Computed values

When the (1 0 0) facet of Be2BPN4 (#82) is calculated with DFT (PBEsol), the surface energy is 3.74 J/m^2.
When Li3Zn2Be2Al3S10 (#122) is calculated with r2SCAN, without spin-orbit coupling, over all directions, the electron effective mass m* is 0.41 mₑ.
When TaMn4Cu27 (#160) is calculated with r2SCAN meta-GGA (remark: the magnetic order is undecided), the largest local moment is 3.34 μB, the net magnetization is 0.02 T, the magnitude of the spin polarisation of the Fermi-level density of states is 5 % and the energy gain of the FM state over the most stable alternative spin configuration is -200 meV per magnetic atom.
We ran r2SCAN meta-GGA on the (0001) surface of Hg3Hf6N4 (R-3m) and found that its surface energy is 0.88 J/m^2.
When Nb3Fe3Al2 (#194) is calculated with r2SCAN meta-GGA, the volume per atom is 14.7 Å3/atom.
When Pt15MoS16 (#82) is calculated with r2SCAN meta-GGA, the ΔEf is -0.47 eV per atom.
When the (3 0 1) facet of Co2Ni2Pt5 (#123) is calculated with r2SCAN meta-GGA, the non-dissociative H2O adsorption energy with the r2SCAN functional is -0.60 eV.
When Lu3ScO6 (R-3) is calculated with r2SCAN meta-GGA, the volume per atom is 13.1 Å3/atom.
We ran r2SCAN+rVV10 on Mg7AlSbTe7 (Pmm2) and found that its mass per unit volume is 3.83 g/cc, its energy above the lowest-energy combination of other phases is 30 meV per atom and its E_coh is 3.20 eV per atom.
We ran r2SCAN meta-GGA on Mg3Si2 (#127) and found that its modulus of elasticity in shear is 39 GPa and its tensile modulus is 96 GPa.
When PbIn32Sn8S31 (#1) is calculated with HSEsol, the magnetic moment is 0.00 μB/atom.
We ran HSE06 hybrid DFT on BeSiAs2 (Pca21) and found that its ΔEf is -0.29 eV per atom.
When Ta2SbO6F3 (P6222) is calculated with a learned potential, on a structure that the potential relaxed and DFT didn't, the volume of the MLFF-optimized structure without DFT optimization is 14.91 Å3/atom, the MLFF formation energy E_form of the MLFF-optimised structure without DFT re-optimisation is -2.705 eV per atom and the MLIP energy above competing phases (MLIP-relaxed structure, no DFT relaxation) is 41 meV per atom.
When the (112) surface of Cu6Sn5 (C2/c) is calculated with r2SCAN meta-GGA (remark: on (112), O next to Sn, H to Cu), the Ea(H2O* dissociation, r2SCAN) is 1.03 eV, the kinetic barrier to dissociative adsorption of H2O gas with the r2SCAN meta-GGA is 0.69 eV and the ETS(H2O dissociation, r²SCAN) is 0.69 eV.
We ran r2SCAN meta-GGA on Ba2AlTaO6 (#164) and found that its ΔEf is -3.30 eV per atom.
We ran r2SCAN meta-GGA on Sr4Zr2TiO8Se2 (#7) and found that its ΔEf is -3.21 eV per atom.
We ran r2SCAN meta-GGA on Hf11Ti35VSi (#6) and found that its ΔEf is 0.01 eV per atom.
When Si3SeS5 (#12) is calculated with HSE06 hybrid DFT, the computed energy band gap is 3.19 eV.
When MgZn4S5 (#44) is calculated with r2SCAN meta-GGA, the mass per unit volume is 3.82 g/cc, the energy above the lowest-energy combination of other phases is 34 meV per atom and the E_coh is 3.32 eV per atom.
We ran r2SCAN meta-GGA on the (10-14) facet of YBiSc2(BO3)4 (#148) and found that its surface energy is 0.88 J/m^2.
When Bi14SnTcAs8S12 (#156) is calculated with r2SCAN+rVV10, the largest local moment is 1.93 μB, the net magnetization is 0.00 T and the energy gain of the FM state over the most stable alternative spin configuration is -15 meV per magnetic atom.
We ran r2SCAN+rVV10 on LiAsTeO6 (#102) and found that its modulus of elasticity in shear is 103 GPa and its tensile modulus is 259 GPa.
We ran r2SCAN meta-GGA on Ba2PdSn (#11) and found that its volume per atom is 36.1 Å3/atom.
When MnFe4NSe4 (#13) is calculated with r2SCAN meta-GGA, the bulk modulus B is 16 GPa.
When Li3Cu2Al5S10 (#33) is calculated with r2SCAN meta-GGA (remark: or more), the highest hole effective mass in any crystal direction is 50 mₑ.
We ran r2SCAN+rVV10 on CsTa25Te6Se4 (P4) and found that its mass per unit volume is 11.24 g/cc, its energy above the lowest-energy combination of other phases is 40 meV per atom, its E_coh is 6.85 eV per atom and its N(EF) is 0.61 per eV per atom.
When Ir4Zn2GaSi (#166) is calculated with r2SCAN meta-GGA, the ΔEf is -0.47 eV per atom.
We ran r2SCANh on Na3LiW4Mo2Se8 (P-1) and found that its volume per atom is 20.2 Å3/atom.
When Li26YAu27 (#221) is calculated with r2SCAN meta-GGA, the ΔEf is -0.54 eV per atom.
When KLi3Si4O10 (C2/m) is calculated with r2SCAN+rVV10, the mass per unit volume is 2.41 g/cc, the energy above the lowest-energy combination of other phases is 13 meV per atom and the E_coh is 5.81 eV per atom.
We ran HSE06 hybrid DFT on CsLaNb2O7 (#26) and found that its computed energy band gap is 3.71 eV.
When CoSi3P4 (#121) is calculated with r2SCAN meta-GGA, the mass per unit volume is 3.20 g/cc, the energy above the lowest-energy combination of other phases is 120 meV per atom, the E_coh is 4.23 eV per atom and the N(EF) is 0.26 per eV per atom.